Calculated properties

- amorphous InGaZnO4 of low density (4.75 g/cm³), O atom (bonded to 2 Ga and 1 Zn; 3.48 Å from the defect) at interstitial H (charge +1; as a hydroxyl; nearest metals Ga at 2.4 Å, Zn at 2.5 Å, Zn at 2.7 Å, Zn at 2.7 Å and Zn at 3.2 Å): DFT-r2SCAN (remark: not checked against measurements; a learned potential made the glass; without the cell's charged background, about 0.2 eV higher per unit of positive charge; with the core hole its sign may differ) initial-state O 1s binding energy relative to the average for oxygen in the defect-free film 0.59 eV, initial-state oxygen 1s core-electron binding energy minus that of the same atom without the defect 0.29 eV